First-principles data

## ILa$_{2}$Zn$_{2}$ (space group P-6m2)
DFT-HSE06 results
density of states within about 0.2 eV of the Fermi energy: 0.773 states/eV per atom

## CaMnSn (space group P4/nmm)
DFT-r2SCAN results
remark: not the ground state
density of states within about 0.2 eV of the Fermi energy: 0.546 states/eV per atom
DOS spin polarization near E$_{F}$: -50.60 %
largest single-site spin moment (m$_{max}$): 4.337 μ_B

## Ag$_{2}$ScTi (space group Pmma)
DFT-PBEsol results
remark: doubtful
density of states within about 0.2 eV of the Fermi energy: 1.112 states/eV per atom
largest single-site spin moment (m$_{max}$): 0.655 μ_B

## AlCr$_{5}$ (space group P4/mmm)
LAK results
remark: doubtful
density of states within about 0.2 eV of the Fermi energy: 0.139 states/eV per atom
DOS spin polarization near E$_{F}$: -53.87 %
largest single-site spin moment (m$_{max}$): 2.867 μ_B